DFT results

CNH* → CN* + H* on Mo(321) was studied in harmonic transition-state theory on optB88-vdW//rev-vdW-DF2 (remark: the same calculation in rev-vdW-DF2 missed its lab check on barriers), where its base-10 logarithm of the forward reaction rate constant in s⁻¹ at 200 °C equals 3.2, its base-10 logarithm of the forward reaction rate constant in s⁻¹ at 300 °C equals 5.0, its base-10 logarithm of the forward reaction rate constant in s⁻¹ at 400 °C equals 6.2 and its 300 °C reverse rate constant per site at unit coverages, log10(k/s⁻¹) equals -3.3.
c-[CCCH₂CH₂CCCH₂CH]* → CCH₂CH₂CCCH₂CHC* on Ru(0001) was studied in harmonic transition-state theory on optB88-vdW//rev-vdW-DF2 (remark: the same calculation in rev-vdW-DF2 missed its lab check on barriers), where its base-10 logarithm of the forward reaction rate constant in s⁻¹ at 200 °C equals 8.2, its base-10 logarithm of the forward reaction rate constant in s⁻¹ at 300 °C equals 9.0, its base-10 logarithm of the forward reaction rate constant in s⁻¹ at 400 °C equals 9.6 and its log10 k_b(300 °C) in s⁻¹, backward reaction equals 0.2.
Within harmonic transition-state theory on RPBE//rev-vdW-DF2, the reaction Rh(cod)(Cp)* → Rh(cyclo[CH2CH2CHCHCH2CHCHCH])(Cp)* + H* on Rh(111) precovered with 3.8 NH per nm² (1.57 nm² cell, cod: 1,5-cyclooctadiene) (remark: may be too fast, as any rise to the separated fragments isn't counted; the reactant is unbound in this method, so this means little) is found to have a base-10 logarithm of the forward reaction rate constant in s⁻¹ at 200 °C of 2.8, a base-10 logarithm of the forward reaction rate constant in s⁻¹ at 300 °C of 4.7 and a base-10 logarithm of the forward reaction rate constant in s⁻¹ at 400 °C of 6.0.